GGA-PBEsol predicts that polar orthorhombic (Pca21) HfO2 with Ni on 6.25% of the cation sites and compensating vacancies on 3.12% of the O sites (stress-free, one quasi-random Hf30Ni2O62 cell, uniform polarization reversal with oxygen crossing the cation planes, through Pbcm) (remark: the same calculation in r2SCAN+rVV10 missed its lab check; real films switch at far lower fields) has an intrinsic coercive field from the path's steepest slope (forward) of 28.3 MV/cm and an intrinsic coercive field from the path's steepest slope (backward) of 16.9 MV/cm.

r2SCAN meta-GGA gives polar orthorhombic (Pca21) Hf0.5Zr0.5O2 with Te on 3.12% of the cation sites (stress-free, one quasi-random Zr16Hf15TeO64 cell, uniform polarization reversal with oxygen crossing the cation planes, through Pbcm) (remark: the same calculation in r2SCAN+rVV10 missed its lab check; real films switch at far lower fields) an intrinsic coercive field from the path's steepest slope (forward) of 17.1 MV/cm and an intrinsic coercive field from the path's steepest slope (backward) of 17.7 MV/cm.

r2SCAN+rVV10 predicts that polar o-phase HfO2 with Zr replacing 25% of the cations plane by plane, in adjacent cation planes normal to its a axis (Hf24Zr8O64 simulation cell under stress-free conditions, homogeneous 180° switching through the Pbcm structure with oxygen crossing the metal-atom planes) (remark: this method missed its lab check; real films switch at far lower fields) has an intrinsic coercive field from the path's steepest slope (forward) of 16.4 MV/cm and an intrinsic coercive field from the path's steepest slope (backward) of 16.5 MV/cm.

r2SCAN meta-GGA gives Ti-doped polar orthorhombic Hf0.5Zr0.5O2 (Pca2₁) with Ti on 6.25% of cation sites (uniform switching through the tetragonal structure, (111) film, ε_biax = 0%, one quasirandom Hf15Zr15Ti2O64 cell) (remark: the same calculation in r2SCAN+rVV10 missed its lab check; real films switch at far lower fields) an intrinsic coercive field from the path's steepest slope (forward) of 11.1 MV/cm and an intrinsic coercive field from the path's steepest slope (backward) of 13.3 MV/cm.

DFT-LDA gives wurtzite-structure AlN with an overall cation-site Sc fraction of 33.3% and the dopants filling adjacent cation layers along c in turn (zero stress, Al32Sc16N48 supercell, homogeneous polarization switching via the layered hexagonal phase) (remark: the same calculation in r2SCAN+rVV10 missed its lab check; real films switch at far lower fields) an intrinsic coercive field from the path's steepest slope (forward) of 12.8 MV/cm and an intrinsic coercive field from the path's steepest slope (backward) of 12.8 MV/cm.

r2SCAN+rVV10 gives polar orthorhombic (Pca21) ZrO2 with La on 6.25% of the cation sites, Ti on 3.12% of the cation sites and compensating vacancies on 1.56% of the O sites (stress-free, one quasi-random Zr29La2TiO63 cell, uniform polarization reversal through the tetragonal structure) (remark: this method missed its lab check; real films switch at far lower fields) an intrinsic coercive field from the path's steepest slope (forward) of 8.8 MV/cm and an intrinsic coercive field from the path's steepest slope (backward) of 7.2 MV/cm.

r2SCAN meta-GGA predicts that polar orthorhombic (Pca21) ZrO2 with Ca on 3.12% of the cation sites and compensating vacancies on 1.56% of the O sites ((111)-oriented film at +1% epitaxial strain, biaxial, one Zr31CaO63 special quasirandom structure, uniform switching through the Pbcm phase, oxygen ions passing through the cation planes) (remark: the same calculation in r2SCAN+rVV10 missed its lab check; real films switch at far lower fields) has an intrinsic coercive field from the path's steepest slope (forward) of 16.3 MV/cm and an intrinsic coercive field from the path's steepest slope (backward) of 15.3 MV/cm.

r2SCAN+rVV10 predicts that Ce-doped polar orthorhombic ZrO2 (Pca2₁) with Ce on 6.25% of cation sites ((111)-oriented film at -3% epitaxial strain, biaxial, one Zr30Ce2O64 special quasirandom structure, uniform switching through the Pbcm phase, oxygen ions passing through the cation planes) (remark: this method missed its lab check; real films switch at far lower fields) has an intrinsic coercive field from the path's steepest slope (forward) of 12.0 MV/cm and an intrinsic coercive field from the path's steepest slope (backward) of 11.1 MV/cm.

DFT-LDA gives Mg/Ti co-substituted wurtzite AlN with cation-site fractions of 8.33% Mg and 8.33% Ti ((0001) layer under equibiaxial strain of 0%, one Al40Mg4Ti4N48 special quasi-random cell, domain-wall-free polarity inversion through the h-BN-like layered structure) (remark: the same calculation in r2SCAN+rVV10 missed its lab check; real films switch at far lower fields) an intrinsic coercive field from the path's steepest slope (forward) of 27.9 MV/cm and an intrinsic coercive field from the path's steepest slope (backward) of 26.9 MV/cm.

r2SCAN+rVV10 predicts that polar orthorhombic (Pca21) HfO2 with Er on 6.25% of the cation sites and compensating vacancies on 1.56% of the O sites (unstressed, one Hf30Er2O63 SQS, uniform polarization inversion, polar → tetragonal → reversed polar) (remark: this method missed its lab check; the tetragonal structure is distorted; real films switch at far lower fields) has an intrinsic coercive field from the path's steepest slope (forward) of 16.9 MV/cm and an intrinsic coercive field from the path's steepest slope (backward) of 13.2 MV/cm.

r2SCAN meta-GGA gives cation-codoped polar orthorhombic HfO2 containing La (3.12% of cation sites) and Nb (3.12% of cation sites) (stress-free boundary conditions, one quasirandom Hf30LaNbO64 simulation cell, whole-cell polarization switching that swaps polar and spacer layers) (remark: the same calculation in r2SCAN+rVV10 missed its lab check; another path to the same state is lower; real films switch at far lower fields) an intrinsic coercive field from the path's steepest slope (forward) of 16.3 MV/cm and an intrinsic coercive field from the path's steepest slope (backward) of 13.4 MV/cm.

r2SCAN+rVV10 predicts that polar orthorhombic (Pca21) HfO2 with Ca on 6.25% of the cation sites and compensating vacancies on 3.12% of the O sites (unstressed, one Hf30Ca2O62 SQS, uniform polarization inversion, polar → tetragonal → reversed polar) (remark: this method missed its lab check; the tetragonal structure is distorted; real films switch at far lower fields) has an intrinsic coercive field from the path's steepest slope (forward) of 15.7 MV/cm and an intrinsic coercive field from the path's steepest slope (backward) of 10.1 MV/cm.

GGA-PBEsol predicts that polar orthorhombic (Pca21) ZrO2 with Nd on 6.25% of the cation sites and compensating vacancies on 1.56% of the O sites (unstressed, one Zr30Nd2O63 SQS, uniform polarization inversion, polar → tetragonal → reversed polar) (remark: the same calculation in r2SCAN+rVV10 missed its lab check; real films switch at far lower fields) has an intrinsic coercive field from the path's steepest slope (forward) of 8.3 MV/cm and an intrinsic coercive field from the path's steepest slope (backward) of 4.4 MV/cm.

DFT-LDA predicts that Y-doped wurtzite Al0.67Sc0.33N with Y on 8.33% of cation sites ((0001) layer under equibiaxial strain of +1%, one Al28Sc16Y4N48 special quasi-random cell, domain-wall-free polarity inversion through the h-BN-like layered structure) (remark: the same calculation in r2SCAN+rVV10 missed its lab check; real films switch at far lower fields) has an intrinsic coercive field from the path's steepest slope (forward) of 14.1 MV/cm and an intrinsic coercive field from the path's steepest slope (backward) of 14.0 MV/cm.

GGA-PBEsol predicts that Y,Ti-codoped polar orthorhombic (Pca2_1) ZrO2 with Y on 6.25% and Ti on 3.12% of the cation sites and compensating vacancies on 1.56% of the O sites (σ = 0, Zr29Y2TiO63 SQS (one configuration), homogeneous P reversal through Pbcm, O anions traversing the metal planes) (remark: the same calculation in r2SCAN+rVV10 missed its lab check; real films switch at far lower fields) has an intrinsic coercive field from the path's steepest slope (forward) of 14.0 MV/cm and an intrinsic coercive field from the path's steepest slope (backward) of 15.0 MV/cm.

DFT-LDA predicts that Y-doped wurtzite GaN with Y on 16.7% of cation sites ((0001) layer under equibiaxial strain of +3%, one Ga40Y8N48 special quasi-random cell, domain-wall-free polarity inversion through the h-BN-like layered structure) (remark: the same calculation in r2SCAN+rVV10 missed its lab check; real films switch at far lower fields) has an intrinsic coercive field from the path's steepest slope (forward) of 27.1 MV/cm and an intrinsic coercive field from the path's steepest slope (backward) of 27.3 MV/cm.

DFT-LDA gives Pca2₁ Hf0.5Zr0.5O2 with 6.25% Y on cation sites and 3.12% F on anion sites (σ = 0, Hf15Zr15Y2O62F2 SQS (one configuration), homogeneous P reversal through Pbcm, O anions traversing the metal planes) (remark: the same calculation in r2SCAN+rVV10 missed its lab check; real films switch at far lower fields) an intrinsic coercive field from the path's steepest slope (forward) of 16.1 MV/cm and an intrinsic coercive field from the path's steepest slope (backward) of 16.1 MV/cm.

DFT-LDA gives Y,Ce-codoped polar orthorhombic (Pca2_1) Hf0.5Zr0.5O2 with Y on 6.25% and Ce on 3.12% of the cation sites and compensating vacancies on 1.56% of the O sites (σ = 0, Zr15Hf14Y2CeO63 SQS (one configuration), homogeneous P reversal through Pbcm, O anions traversing the metal planes) (remark: the same calculation in r2SCAN+rVV10 missed its lab check; real films switch at far lower fields) an intrinsic coercive field from the path's steepest slope (forward) of 16.3 MV/cm and an intrinsic coercive field from the path's steepest slope (backward) of 20.1 MV/cm.

r2SCAN+rVV10 predicts that Nd-doped wurtzite AlN with Nd on 8.33% of cation sites (σ = 0, Al44Nd4N48 SQS (one configuration), homogeneous P reversal, wurtzite → h-BN-like → inverted wurtzite) (remark: this method missed its lab check; real films switch at far lower fields) has an intrinsic coercive field from the path's steepest slope (forward) of 31.6 MV/cm and an intrinsic coercive field from the path's steepest slope (backward) of 31.3 MV/cm.

r2SCAN meta-GGA gives Te-doped polar orthorhombic HfO2 (Pca2₁) with Te on 3.12% of cation sites (σ = 0, Hf31TeO64 SQS (one configuration), homogeneous P reversal through Pbcm, O anions traversing the metal planes) (remark: the same calculation in r2SCAN+rVV10 missed its lab check; real films switch at far lower fields) an intrinsic coercive field from the path's steepest slope (forward) of 19.2 MV/cm and an intrinsic coercive field from the path's steepest slope (backward) of 19.4 MV/cm.

r2SCAN meta-GGA predicts that Ga-doped wurtzite Al0.67Sc0.33N with Ga on 16.7% of cation sites ((0001) layer under equibiaxial strain of -2%, one Al24Sc16Ga8N48 special quasi-random cell, domain-wall-free polarity inversion through the h-BN-like layered structure) (remark: the same calculation in r2SCAN+rVV10 missed its lab check; real films switch at far lower fields) has an intrinsic coercive field from the path's steepest slope (forward) of 32.5 MV/cm and an intrinsic coercive field from the path's steepest slope (backward) of 32.7 MV/cm.

r2SCAN meta-GGA predicts that polar orthorhombic (Pca21) Hf0.5Zr0.5O2 with Sc on 6.25% of the cation sites and compensating vacancies on 1.56% of the O sites ((001)-oriented film at +2% epitaxial strain, biaxial, one Hf15Zr15Sc2O63 special quasirandom structure, uniform switching through the Pbcm phase, oxygen ions passing through the cation planes) (remark: the same calculation in r2SCAN+rVV10 missed its lab check; real films switch at far lower fields) has an intrinsic coercive field from the path's steepest slope (forward) of 17.3 MV/cm and an intrinsic coercive field from the path's steepest slope (backward) of 17.0 MV/cm.

r2SCAN+rVV10 gives Y,Ga-codoped polar orthorhombic (Pca2_1) ZrO2 with Y on 3.12% and Ga on 3.12% of the cation sites and compensating vacancies on 1.56% of the O sites (stress-free boundary conditions, one quasirandom Zr30YGaO63 simulation cell, whole-cell polarization switching that swaps polar and spacer layers) (remark: this method missed its lab check; real films switch at far lower fields) an intrinsic coercive field from the path's steepest slope (forward) of 6.9 MV/cm and an intrinsic coercive field from the path's steepest slope (backward) of 5.6 MV/cm.

r2SCAN meta-GGA gives polar orthorhombic (Pca21) Hf0.5Zr0.5O2 with Zn on 6.25% of the cation sites and compensating vacancies on 3.12% of the O sites (stress-free, one quasi-random Hf15Zr15Zn2O62 cell, uniform polarization reversal with oxygen crossing the cation planes, through Pbcm) (remark: the same calculation in r2SCAN+rVV10 missed its lab check; real films switch at far lower fields) an intrinsic coercive field from the path's steepest slope (forward) of 21.1 MV/cm and an intrinsic coercive field from the path's steepest slope (backward) of 14.3 MV/cm.